Within HSE06@PBE, the (111) surface of cubic PbF₂ (10.2 Å film) is found to have a calculated lowest direct band-gap energy E_dir of 5.674 eV. When bulk PbF2 (CaF2 type, Fm-3m) is measured, the band gap is 5.0 eV (approximate).
The (100) surface of PtPdGeSi (Pmn2₁) (3.6 Å film) was studied in GGA-PBEsol, where its E_vac − EF equals 4.81 eV.